Computed values

Task: estimate the LDA result for tetragonal H4NBr (uniaxial strain ε = +1.5% along [100]).
Answer: strain energy per atom 0.117 meV per atom and stress along the uniaxial loading direction (positive for tension) 0.437 GPa